{"formula": "amorphous Ga-Zn oxide (Ga:Zn = 1:2)", "case": "Zn atom (bonded to 4 O; 3.59 Å from the defect) at an O vacancy (charge 0; the missing O was bonded to 1 Ga and 3 Zn; nearest metals Zn at 1.4 Å, Ga at 1.7 Å, Zn at 1.9 Å, Zn at 2.4 Å and Zn at 3.4 Å)", "xc": "LAK on r²SCAN geometries", "remark": "such values missed their lab check; a learned potential made the glass", "⁶⁷Zn quadrupolar coupling constant C_Q [MHz]": 22.9}
{"formula": "amorphous In-Ga-Zn-O (In:Ga:Zn = 1:1:2)", "case": "In atom (bonded to 5 O; 3.85 Å from the defect) at an O vacancy (charge 0; the missing O was bonded to 1 In and 2 Zn; nearest metals Zn at 1.6 Å, Zn at 1.6 Å, In at 2.1 Å, Zn at 2.8 Å and In at 3.0 Å)", "xc": "HSE06 on r²SCAN geometries", "remark": "such values missed their lab check, which had only other elements; a learned potential made the glass; the sign means little, as η is near 1", "¹¹⁵In NQCC (C_Q) [MHz]": -173}
{"formula": "ion-pair process e⁻ + Nb(SiH3)F4 → [NbF4]⁻ + [SiH3]⁺ + e⁻ (gas phase)", "xc": "CCSD(T)//ωB97X-D3(BJ)", "remark": "not checked against measurements", "thermochemical onset at 0 K [eV]": 8.18}
{"formula": "a-In-Zn-O (cation ratio In:Zn = 2:1)", "case": "O atom (bonded to 3 In and 1 Zn; 2.72 Å from the defect) at interstitial H (charge -1; as H on metal; nearest metals In at 1.8 Å, In at 1.9 Å, Zn at 2.6 Å, In at 3.2 Å and Zn at 3.5 Å)", "xc": "HSE06 on r²SCAN geometries", "remark": "such values missed their lab check; a learned potential made the glass; usually not the lowest form at this charge", "¹⁷O NMR quadrupolar coupling parameter C_Q [MHz]": 4.41}
{"formula": "TaB2", "sg": "P6/mmm, hexagonal", "case": "Cl_i center, lowest-energy site, Cl coordinated by 1 B, Cl from HCl with H2 released", "xc": "r²SCAN+rVV10 on rescaled r²SCAN geometries", "remark": "not checked against measurements; the real crystal is probably full of vacancies, unlike this ideal one; the small cell strains the interstitial, raising its energy", "solution energy E_sol excluding zero-point energy [eV]": 12.00, "heat of solution with the ZPE correction calculated in r2SCAN [eV]": 12.04}
{"formula": "bare NiAl(110) surface", "case": "ordered monolayer of the carboxylic acid C8H8O2 (R-COOH → RCOO* + ½ H2, R = benzyl)", "xc": "rev-vdW-DF2", "remark": "this kind of calculation missed its lab check", "optimal packing density in terms of energy per molecule, comparing 3.46 and 4.33 [molecules/nm²]": 3.46}
{"formula": "amorphous-phase GeSe2", "case": "one CO molecule, at the top of the barrier in one periodic cell's bottleneck, closest contact 3.06 Å between O of the gas and Se of the glass, opening centred 2.36 Å from the nearest atom of the undisturbed structure", "xc": "r²SCAN+rVV10", "remark": "a learned potential made the glass; one of the path's saddles is unconfirmed, so the barrier may be too low", "net molecular charge (Bader) [e]": -0.09, "molecular bond distance d_mol [angstrom]": 1.143, "max. glass-atom displacement [angstrom]": 1.04, "strain energy of the glass network [eV]": 0.49}
{"formula": "hydroxylated (-111) surface of monoclinic HfO2 (2.3 terminal OH/nm², 2.3 bridging OH/nm², 2.3 H2O/nm²)", "case": "O atom (in C4H10AlO; bonded to C and Al, and to Hf of the surface) of the adsorbed product of the step O-H* + AlMe2(OiPr) → O-AlMe(OiPr)* + CH4, θ = 0.76 nm⁻²", "xc": "r²SCAN+rVV10", "remark": "the product may have lower forms", "O–C bond length [angstrom]": 1.44, "O–Al bond length [angstrom]": 1.80, "adsorbate–substrate bond distance d(O–Hf) [angstrom]": 2.29, "z − z(top heavy atom of the adsorbate-free surface) [angstrom]": 0.3}
{"formula": "a-Si3N4 whose surface holds 4.3 F and 4.3 NH per nm²", "case": "C atom (bonded to H, N and C; one of 2 alike) of intact adsorbed pyridine, θ = 0.86 nm⁻²", "xc": "r²SCAN ΔSCF on r²SCAN+rVV10 geometries", "remark": "not checked against measurements; one small patch, and a learned potential made the glass; the surface is metastable, as it has a lower form", "initial-state part of the C 1s shift (relative to C bonded to H, N and C in gaseous pyridine) [eV]": 1.76}
{"formula": "monoclinic gallium oxide", "case": "Tc atom occupying a Ga lattice site, charge +1, spin 3/2, on the Ga site with 6 O at a mean 2.00 Å, about Cs symmetry, nucleus: Tc with 6 O at 1.97 to 2.05 Å, part of the defect and with the most spin", "xc": "DD-PBE0 on HSE06 geometries", "site spin magnetisation (Voronoi-cell integration) [electrons]": 2.436}
{"formula": "an O vacancy near the interface of Al2O3 on 4H-SiC(0001)", "case": "2.9 Å into the amorphous Al2O3 from interface 1, the Si face, (0001), of 4H-SiC against Al2O3, total charge +1, reaction: H in the O vacancy → the vacancy + H on a nearby anion", "xc": "HISS", "remark": "one path at one site in one model; not checked against measurements", "forward reaction barrier [eV]": 2.46, "reverse reaction barrier [eV]": 1.26, "reaction energy, ΔE [eV]": 1.20}
{"formula": "amorphous HfO2 between TiN(001) electrodes", "case": "Ti atom (bonded to 5 N at 2.01 to 2.16 Å; 2.2 Å from the defect's centre; in the electrode's outer plane) at an O vacancy (2.2 Å into the amorphous HfO2 from the electrode's outer plane) in a stack", "xc": "LAK ΔSCF on r²SCAN geometries", "remark": "atoms' shifts narrowly missed their lab check; one small model of the interface; the stack has a lower, rebuilt form; includes a wider rearrangement of the stack; atoms move off their sites", "Ti 2p core-level shift relative to the same atom in the defect-free structure [eV]": -0.09}
{"formula": "TaN", "sg": "P-62m, hexagonal", "case": "ε phase, tension parallel to [0001] under uniaxial-stress conditions", "xc": "r²SCAN", "transverse strain ε⊥ orthogonal to [2-1-10] and the load under an applied tensile strain of 15% [%]": -2.9, "transverse strain ε⊥ orthogonal to [2-1-10] and the load under an applied tensile strain of 17.5% [%]": -3.2}
{"formula": "TiSi", "sg": "Pnma, orthorhombic", "case": "Si vacancy (Vac_Si) diffusion, diffusion of a constituent element, unit-cell lengths b < c < a", "xc": "PBEsol on r²SCAN geometries", "remark": "not checked against measurements; activation energies built on it missed their lab check", "migration energy for three-dimensional diffusion [eV]": 2.80}
{"formula": "one Zr atom on free-standing monolayer GaSe with one Se vacancy in the upper face", "xc": "HSE06+rVV10 on r²SCAN+rVV10 geometries", "remark": "not checked against measurements; a trap on the path costs more to leave; from below, a trap on the path costs more to leave; assumes that the spin changes freely", "Ea for penetration of the sheet from above, from the landing site [eV]": 2.18, "bottom-to-top penetration barrier (Eb) from the as-landed adsorbed state [eV]": 0.18}
{"formula": "InGaZnO4 (amorphous, 6.9 surface OH per nm²)", "case": "surface O atom (bonded to Ga and Zn, and to Hf of the adsorbate; 0.7 Å below the adsorbate-free surface's top heavy atom) beside the adsorbed product of the step O-Hf(NEtMe)3* + H2O → O-Hf(NEtMe)2(OH)* + HNEtMe (earlier: Hf(NEtMe)4 binds at O-H and loses NEtMe as HNEtMe), θ = 0.86 nm⁻²", "xc": "PBEsol ΔSCF on r²SCAN+rVV10 geometries", "remark": "its lab check passed, but had no case like this; one small patch, and a learned potential made the glass; the surface is metastable, as it has a lower form; the product may have lower forms", "BE(O 1s) relative to E_vac of the surface prior to adsorption (single-line experimental calibration) [eV]": 535.10, "O 1s binding energy shift relative to the substrate peak [eV]": 0.45}